Calculated properties

r2SCAN ΔSCF gives B on C's site next to Sc on Si's site in 4H-SiC [P63mc] (4H polytype, charge 0, on the C site with 4 Si at 1.88 to 1.90 Å and the Si site with 4 C at 1.88 to 1.89 Å, atom: Sc with 3 C at 2.12 to 2.17 Å and 1 B at 2.22 Å, part of the defect) (remark: such values missed their lab check, which had only other elements) a Sc 2p core-level shift with respect to Sc_Si in the -1 charge state of 1.16 eV, an initial-state component of the Sc 2p XPS chemical shift, referenced to scandium substituting for silicon in the -1 charge state of 1.36 eV and a final-state contribution to the Sc 2p core-level shift relative to Sc on the Si site in charge state -1 of -0.20 eV.
PBEsol ΔSCF on r2SCAN geometries gives a defect pair of scandium on the hafnium site and niobium on the hafnium site (Sc_{Hf}–Nb_{Hf}) in monoclinic HfO2 [P21/c] (charge 0, atom: Sc with 7 O at 2.06 to 2.27 Å, part of the defect) (remark: such values missed their lab check, which had only other elements) a Sc 2p core-level shift with respect to Sc_Hf in the -1 charge state of 0.32 eV.
PBEsol ΔSCF on r2SCAN geometries gives a defect pair of scandium on the magnesium site and boron on the magnesium site (Sc_{Mg}–B_{Mg}) in periclase (MgO) (charge +2, atom: Sc with 6 O at 2.05 to 2.17 Å, part of the defect) (remark: such values missed their lab check, which had only other elements) a Sc 2p core-level shift with respect to Sc_Mg in the +1 charge state of 0.06 eV.
HSE06 ΔSCF on r2SCAN geometries gives Sc on Al's site next to a vacancy of N in wurtzite AlN [P63mc] (charge +3, atom: Sc with 4 N at 2.00 to 2.86 Å, part of the defect) (remark: such values missed their lab check, which had only other elements) a Sc 2p core-level shift with respect to Sc_Al in the 0 charge state of 2.38 eV.
PBEsol ΔSCF on r2SCAN geometries gives a defect pair of a hydrogen interstitial defect and aluminum on the scandium site (H_{i}–Al_{Sc}) in cubic Sc2O3 [Ia-3] (charge +1, on the Sc site with 6 O at 2.12 Å, atom: Sc with 6 O at 2.06 to 2.24 Å and 1 H at 2.18 Å, 2.2 Å from the defect) (remark: such values missed their lab check, which had only other elements) a Sc 2p BE shift referenced to the same crystallographic site in the pristine host of 0.23 eV and a Sc 2p BE shift referenced to the mean over Sc sites in the pristine host of 0.20 eV.
r2SCAN ΔSCF predicts that a defect pair of scandium on the gallium site and oxygen on the nitrogen site (Sc_{Ga}–O_{N}) in wurtzite GaN [P63mc] (charge +1, atom: Sc with 3 N at 2.04 to 2.06 Å and 1 O at 2.08 Å, part of the defect) (remark: such values missed their lab check, which had only other elements) has a Sc 2p core-level shift with respect to Sc_Ga in the 0 charge state of 0.90 eV, an initial-state component of the Sc 2p XPS chemical shift, referenced to scandium substituting for gallium in the 0 charge state of 0.91 eV and a final-state contribution to the Sc 2p core-level shift relative to Sc on the Ga site in charge state 0 of -0.01 eV.
PBEsol ΔSCF on r2SCAN geometries gives a defect pair of silicon on the hafnium site and scandium on the hafnium site (Si_{Hf}–Sc_{Hf}) in HfZrO4 [Pc] (polar orthorhombic phase, Hf and Zr in alternate (001) planes, charge -1, atom: Sc with 6 O at 2.06 to 2.23 Å, part of the defect) (remark: such values missed their lab check, which had only other elements) a Sc 2p core-level shift with respect to Sc_Hf in the -1 charge state of -0.11 eV.